RPBE//rev-vdW-DF2 gives NH3/Mo(321) (remark: the same calculation in rev-vdW-DF2 missed its lab check on binding energies) a Gibbs adsorption energy within the harmonic approximation at 200 °C and 10 Pa of 0.34 eV, a Gibbs adsorption energy within the harmonic approximation at 300 °C and 10 Pa of 0.55 eV and a Gibbs adsorption energy within the harmonic approximation at 400 °C and 10 Pa of 0.76 eV.